Computed values

DFT-r2SCAN predicts that a near-interface Ge dangling bond with three O back-bonds at GeO2/Ge(111) (a-GeO2 side of interface 2, d = 5.9 Å) (remark: one site in one model; shallow levels aren't counted; its depth differs with its charge) has a q(E_F = E_VBM), Ge of 1 e and a defect charge state with the Fermi level at the Ge conduction band edge of -1 e.